At the HSE06 (relaxed in HSE06) level, interstitial O in amorphous In-Ga oxide (In:Ga = 2:1) (at a site where it rests at charge 0 as a peroxide ion, with O bonded to Ga at 2.02 Å, Ga at 2.02 Å, In at 2.30 Å, and O bonded to In at 2.20 Å, In at 2.21 Å) (remark: a learned potential made the glass; not checked against measurements, and a related check on crystals missed; the RPA puts such levels lower in energy; one site in one model) shows a charge-state transition level (2-/0) under the CBM of 0.76 eV. According to PBE0-D3(BJ)//ωB97X-D3(BJ), the gas-phase dissociative ionization e⁻ + PtHMe3 → PtMe3⁺ + H + 2 e⁻ (remark: not checked against measurements) has a minimum energy thermochemically required for the reaction at 0 K of 8.75 eV. According to r2SCAN with HSE06 band edges, Si on O's site in ferroelectric LiTaO3 (R3c) (in the growth that favours it most, with chemical potentials relative to the elements of -0.76 eV for Si and -4.2 eV for O) (remark: not checked against measurements) has an E_f(q = +4, E_F = E_VBM) of -11.72 eV, an E_f(q = +3, E_F = E_VBM) of -7.23 eV, an E_f(q = +2, E_F = E_VBM) of -3.13 eV, an E_f(q = +1, E_F = E_VBM) of 1.57 eV, an E_f(q = 0, E_F = E_VBM) of 6.10 eV and an E_f(q = -1, E_F = E_VBM) of 10.97 eV. According to ωB97M-V/SMD//B3LYP-D4, the aqueous cleavage of the Si-O bond of Si(OH)3-OSi(OH)F2 (a cluster model of SiO2) by F⁻ (3 further explicit waters, etchant at 1 mol/L, associative path) (remark: this method missed its lab check; the change with temperature is unreliable) has a ΔG‡(80 °C, largest rise from reactants or any earlier minimum) of 42.4 kJ mol⁻¹ and a per-bond log10 TST rate (rate in s⁻¹) for 1 M etchant at T = 80 °C of 6.6. According to CCSD(T)//ωB97X-D3(BJ), the gas-phase dissociation N2 → N + N (parent molecule: nitrogen) (remark: not checked against measurements) has a bond strength (BDE, 0 K) of 9.56 eV. According to r2SCAN+rVV10 on r2SCAN geometries, one impact of a neutral 25 eV F atom on pristine Mo(110) (incident along the normal, on a line that passes 0.87 Å from Mo at the top and 0.84 Å from Mo 2.1 Å below the top, slab at 0 K, at the moment of the greatest force on the projectile) (remark: not checked against measurements; one trajectory, not a mean) has a relative potential energy (reference: substrate at rest, projectile far from the surface) of 10.69 eV. According to scalar-relativistic r2SCAN, an isolated neutral S–Bi atom pair (lowest electronic state found, positive if the Bi end is positive) has a dipole moment at R = 0.3 Å of 0.92 D, a dipole moment at R = 0.35 Å of 1.82 D, a dipole moment at R = 0.4 Å of 2.40 D, a dipole moment at R = 0.45 Å of 3.90 D, a dipole moment at R = 0.5 Å of 0.53 D and a dipole moment at R = 0.6 Å of -2.72 D. According to LAK on r2SCAN geometries, an O atom (bonded to 1 Ga and 3 Zn; 3.88 Å from the defect) at interstitial H (charge +1; as a hydroxyl; nearest metals Ga at 2.4 Å, In at 2.6 Å, Zn at 2.7 Å, Zn at 2.7 Å and Ga at 2.9 Å) in InGaZnO4 quenched into the amorphous state at 3 K ps⁻¹ (remark: such values missed their lab check; a learned potential made the glass) has a nuclear quadrupole coupling constant C_Q of ¹⁷O of -1.74 MHz. At the PBE0-D3(BJ) level, the gas-phase reaction InMe2(OtBu) → InMe(OtBu) + Me shows an In-C bond distance to the departing ligand in the reactant complex of 2.148 Å, a total Wiberg-Mayer bond order to the dissociating ligand of 0.84, an inverse compliance constant of the breaking bond of 191 N/m, a total Bader charge of the departing ligand in the reactant complex of -0.36 e and a vertical bond dissociation energy, electronic energy only of 296 kJ mol⁻¹. At the PBEsol on r2SCAN geometries level, an Cu atom dissolved interstitially in amorphous Hf2Si2O5N2 (charge 0, mean over cells) (remark: not checked against measurements; a learned potential made the glass; charge or spin leaves the guest in some cells) shows a ΔE‡ for 10 Å migration from the lowest-energy site of 1.67 eV. At the r2SCAN meta-GGA level, an In atom (bonded to 6 O; 3.96 Å from the defect) at interstitial H (charge -1; as H on metal; nearest metals Zn at 1.7 Å, In at 1.9 Å, Zn at 2.5 Å, Ga at 3.0 Å and In at 3.1 Å) in a-In–Ga–Zn–O with cation ratio In:Ga:Zn = 3:1:1 (remark: not checked against measurements; a learned potential made the glass; usually not the lowest form at this charge; without the cell's charged background, about 0.2 eV higher per unit of positive charge; with the core hole its sign may differ) shows an In 1s binding energy shift in the initial-state approximation, relative to the In mean in the pristine film of 0.09 eV and an In 1s binding energy shift without final-state effects, relative to the same atom in the absence of the defect of -0.03 eV. According to ωB97M(2)//PBE0-D3(BJ), the gas-phase reaction WO2HF → WO2 + HF (remark: not checked against measurements) has a reaction enthalpy at 298 K of 372.4 kJ mol⁻¹.